DFT results

## Au2Ti (I4/mmm), biaxially strained by +1.5% in the (110) plane
PBEsol results
calculated Eg: 0.0 eV